First-principles data

RbCl in Pm-3m, +1% biaxial strain in the (110) plane, other dimensions held by DFT (PBE) (remark: doubtful) -> m_h* (harmonic average over directions) 1.486 m₀